Q: What does ωB97M(2) with measured sublimation enthalpies give for Mo(PF₃)₆ (g) + 18 HCOOH (g) = Mo (s) + 18 CO₂ (g) + 6 PH₃ (g) + 18 HF (g) (remark: the same calculation in ωB97M-V missed its lab check)?
A: The ΔHr at 298 K is 8.81 eV.

Task: estimate the ωB97M-V with measured sublimation enthalpies result for the reaction Rh(hfac)(CO)2(g) + 7/2 O3(g) → Rh(s) + 5/2 CF2O(g) + 1/2 CO2(g) + 4 CO(g) + 7/2 O2(g) + HF(g) (hfac: hexafluoroacetylacetonate) (remark: this method missed its lab check).
Answer: ΔHr at 298 K -12.55 eV

Q: What does ωB97M-V with measured sublimation enthalpies give for the deposition of Ir(s) from IrF₆(g) and 3/2 CH₃OH(g), releasing 3/2 CO(g) and 6 HF(g) (remark: this method missed its lab check)?
A: The ΔHr at 298 K is -5.93 eV.

Q: What does ωB97M-V with measured sublimation enthalpies give for the reaction Ru(dmbd)(CO)3(g) + 17/2 O2(g) → Ru(s) + 6 CO2(g) + 3 CO(g) + 5 H2O(g) (dmbd: 2,3-dimethylbutadiene) (remark: this method missed its lab check)?
A: The ΔHr at 298 K is -35.25 eV.